DFT results

Within r²SCAN, Li₄HF₃ (Pm3̄m) (uniaxial strain ∥ [111]: -0.75%) (remark: doubtful: the differences between the cells may be largely numerical noise or rounding) is found to have an electron effective mass m* of 1.33 m_0.

Al₇Ir₂Ca (I4/mmm) was studied in MS-PBEl (remark: doubtful: it includes the strain energy of another functional's geometry), where its formation energy equals -0.49 eV/atom.

Within HSE, Al₄FeMnMo₆C₄ (Cm) is found to have an electronic density of states near the Fermi level (within about 0.4 eV) of 0.316 states/eV per atom, an electron spin polarization in an energy window around EF of -10.60 % and a largest atomic spin magnetic moment of 2.552 μ_B.

Fe7Pb (I4/mmm) was studied in PBEsol+DMFT, where its largest screened d-shell local moment in the paramagnetic phase equals 2.388 μ_B and its max. instantaneous d moment equals 2.629 μ_B.

Within r2SCAN+rVV10, RbCsBr₂I₄ (R3̄m) is found to have an electron effective mass m* of 0.77 m_0.

tetragonal Rh₂MnSb was studied in r²SCAN, where its single-crystal elastic constant C12 equals 130.0 GPa, its single-crystal elastic constant C13 equals 153.9 GPa, its single-crystal elastic constant C33 equals 264.4 GPa, its single-crystal elastic constant C44 equals 84.73 GPa, its largest atomic spin magnetic moment equals 4.057 μ_B and its orbital magnetic moment μL of the most magnetic species equals 0.021 μ_B.

Ac₄SiGeI₄ (P2/m) (-1.2% equibiaxial strain in (001)) was studied in rev-vdW-DF2 (remark: doubtful: the gap is so narrow that the bands may be inverted), where its hole eff. mass (directional harmonic avg.) equals 0.346 m_0.

VZr₂N₃ (Immm) (uniaxial strain ∥ [100]: +1%) was studied in SevenNet-0 (machine-learned potential), where its volume equals 11.3 A^3/atom.